Computed values

crystal & system & functional & remark & result \\
\hline
Rh(C2H4)2(acac) adsorbed on Rh(211) precovered with 5.6 Al per nm² & 1.78 nm² cell, acac: acetylacetonate & RPBE//rev-vdW-DF2 & the same calculation in rev-vdW-DF2 missed its lab check on clean surfaces; it may split as it lands & adsorption energy (negative values indicate binding) -0.65 eV \\
aniline adsorbed on fluorinated anatase TiO2(001), with 4.7 terminal F per nm² & not dissociated, surface concentration 0.78E14 cm-2 & RPBE-D3//r²SCAN+rVV10 & not checked against measurements; the real surface's reconstruction is left out & E$_{ads}$ (negative for stable adsorption) -1.13 eV \\
AlClF$_2$* on Al-terminated D0₂₃ (tI16) ZrAl$_3$(110) & - & r²SCAN+rVV10//rev-vdW-DF2 & the same calculation in rev-vdW-DF2 missed its lab check & adsorption energy (negative values indicate binding) -2.56 eV; formation energy relative to Al(s), HCl(g), HF(g) and H$_2$(g) -6.14 eV \\
chd adsorbed on Mo(110) precovered with 2.7 CH2CHCH2 per nm² & 1.12 nm² cell, chd: 1,3-cyclohexadiene & RPBE//rev-vdW-DF2 & the same calculation in rev-vdW-DF2 missed its lab check on clean surfaces & adsorption energy (negative values indicate binding) 0.11 eV; ΔE$_{ads}$ relative to the clean surface (positive = weaker adsorption) 1.11 eV \\
Ni(EtCp)2 adsorbed on Ni/Si-terminated NiSi(111) precovered with 7.8 Ni per nm² & surface cell area 1.54 nm² & RPBE//rev-vdW-DF2 & the same calculation in rev-vdW-DF2 missed its lab check on clean surfaces; an adsorbate's ring lies on the surface, and has nearly left its metal & adsorption energy (negative values indicate binding) -0.06 eV \\
SiHCl$_3$ on clean Pd(111) & not dissociated, surface concentration 0.95E14 cm-2 & rev-vdW-DF2 & the same calculation in r2SCAN+rVV10 missed its lab check; at best metastable, as a reacted form is lower in r2SCAN+rVV10 & E$_{ads}$ (negative for stable adsorption) -0.61 eV \\
Si$_2$Cl$_6$ adsorbate on a clean AlN(10$\bar{1}$0) substrate & not dissociated, surface concentration 1.08E14 cm-2 & HSE06-D3//r²SCAN+rVV10 & not checked against measurements; at best metastable, as a reacted form is lower in r2SCAN+rVV10 & E$_{ads}$ (negative for stable adsorption) -1.49 eV \\
Si-terminated IrSi(011) (axes b < a < c) with 8.9 Cl per nm² preadsorbed plus adsorbed atomic I & surface cell area 1.57 nm² & r²SCAN+rVV10//rev-vdW-DF2 & the same calculation in rev-vdW-DF2 missed its lab check on clean surfaces & adsorption energy (negative values indicate binding) -2.14 eV; ΔE$_{ads}$ relative to the clean surface (positive = weaker adsorption) 0.53 eV \\
AlH(CH$_3$)$_2$ on Al/Ni-terminated NiAl(110) with preadsorbed Cp (3.7 nm⁻²) & surface cell area 1.64 nm² & optB88-vdW//rev-vdW-DF2 & the same calculation in rev-vdW-DF2 missed its lab check on clean surfaces; the layer rearranges into a higher form than its reference, and a lower one may exist & adsorption energy (negative values indicate binding) -1.34 eV \\
SiHCl$_3$ adsorbate on 4H-SiC(0001) with a complete Si–H termination layer & not dissociated, surface concentration 1.02E14 cm-2 & ωB97M-V//r²SCAN+rVV10 & not checked against measurements & E$_{ads}$ (negative for stable adsorption) -0.35 eV \\
Zr(NMe2)4 adsorbed on aminated monoclinic HfO2(001), with 3.8 bridging NH2 and 3.8 bridging OH per nm² & not dissociated, surface concentration 0.95E14 cm-2 & ωB97M-V//r²SCAN+rVV10 & not checked against measurements; partly dissociated, with a bond stretched by over 18%; the surface is metastable, as it has a lower form & E$_{ads}$ (negative for stable adsorption) -1.88 eV \\
N2O adsorbed on Ir(111) precovered with 7.8 Cl per nm² & 1.03 nm² cell & RPBE//rev-vdW-DF2 & the same calculation in rev-vdW-DF2 missed its lab check on clean surfaces; the search may have missed a lower arrangement of the layer & adsorption energy (negative values indicate binding) 0.06 eV \\
cyclic surface species [C(CH$_2$CH$_3$)CH$_2$CH$_2$CH$_2$CH] on the Al termination of Ni$_2$Al$_3$(10$\bar{1}$1) & - & rev-vdW-DF2 & this method missed its lab check & adsorption energy (negative values indicate binding) -1.57 eV; E$_{form}$ using CH$_4$ gas and H$_2$ gas as references 4.31 eV \\
HBr on fluorine-treated hexagonal La$_2$O$_3$(0001), F density 15.0 nm⁻² & not dissociated, surface concentration 0.83E14 cm-2 & RPBE-D3//r²SCAN+rVV10 & not checked against measurements; one of several forms of this termination; the surface is metastable, as it has a lower form; at best metastable, as a reacted form is lower in r2SCAN+rVV10 & E$_{ads}$ (negative for stable adsorption) -0.27 eV \\
CH4 adsorbed on Si(111), with one OH on each top Si atom & coverage 0.87 per nm², intact & ωB97M-V//r²SCAN+rVV10 & not checked against measurements; an idealized termination & E$_{ads}$ (negative for stable adsorption) -0.13 eV \\
SiMe3Cl adsorbed on GaAs(100)-(2×2), ending in As-S pairs & not dissociated, surface concentration 0.78E14 cm-2 & rev-vdW-DF2//r²SCAN+rVV10 & not checked against measurements & E$_{ads}$ (negative for stable adsorption) -0.54 eV \\